{"formula": "Zr2PdAl3", "sg": "P63/mmc", "case": "(10-10) surface, 13.9 Å film", "xc": "HSEsol+SOC", "work function [eV]": 3.79}
{"formula": "Ta3Cr", "case": "(110) film, about 9 Å thick", "xc": "vdW-DF-cx", "work function [eV]": 4.30}
{"formula": "TiVGe(001) surface", "sg": "I4/mmm, No. 139", "case": "film thickness 6.9 Å", "xc": "DFT (LDA)", "work function [eV]": 3.85}
{"formula": "TiPtGa(112̄0) surface", "sg": "P6₃/mmc, No. 194", "case": "film thickness 8.7 Å", "xc": "DFT (LDA)", "work function [eV]": 5.09}
{"formula": "SrZn₂Al₂", "case": "(100) film, ~8 Å thick, indexed on the ordered crystal's axes, outermost Al replaced by Ga", "xc": "DFT-r2SCAN", "work function [eV]": 3.62}
{"formula": "SrAgZnSi₂(100) surface", "sg": "I4̄m2, No. 119", "case": "film thickness 6.4 Å", "xc": "r2SCAN+D3(BJ)", "work function [eV]": 3.79}
{"formula": "Y₂PTe(112̄0) surface", "sg": "P6₃/mmc, No. 194", "case": "film thickness 10.1 Å", "xc": "DFT-HSE06", "work function [eV]": 3.16}
{"formula": "Hf₂Nb₂CN₂(100) surface", "sg": "Imm2, No. 44", "case": "film thickness 11.0 Å", "xc": "DFT-r2SCAN", "work function [eV]": 3.03}
{"formula": "ZrCo₄Ge₆(001) surface", "sg": "I4̄2m, No. 121", "case": "film thickness 4.3 Å", "xc": "DFT-PBEsol", "work function [eV]": 4.97}
{"formula": "TiV₆Mn₂(100) surface", "sg": "C2/m, No. 12", "case": "film thickness 17.6 Å", "xc": "r2SCAN+rVV10", "work function [eV]": 4.23}
{"formula": "MgV₄AlC₂(112̄0) surface", "sg": "P6̄m2, No. 187", "case": "film thickness 7.3 Å", "xc": "r2SCAN+D3(BJ)", "work function [eV]": 3.64}
{"formula": "TiNbVIr", "case": "(110) film, thickness of about 13 Å, with substitution of the outermost Ir by Pt", "xc": "DFT-r2SCAN", "work function [eV]": 4.44}
{"formula": "HfNb₂IrO₈(100) surface", "sg": "Cmmm, No. 65", "case": "film thickness 10.2 Å", "xc": "DFT-PBEsol", "work function [eV]": 5.37}
{"formula": "Sc2Au2Zn3", "case": "(100) film, about 9 Å thick (on the ordered crystal's own axes), with Cu for the outermost Au", "xc": "vdW-DF-C09", "work function [eV]": 3.24}
{"formula": "RuIrCuAl", "sg": "P4mm", "case": "(110) surface, 8.1 Å film", "xc": "DFT (LDA)", "work function [eV]": 4.93}
{"formula": "Zr3TaSe8", "sg": "R-3m", "case": "sheet, 2 layers", "xc": "rVV10", "work function [eV]": 5.16}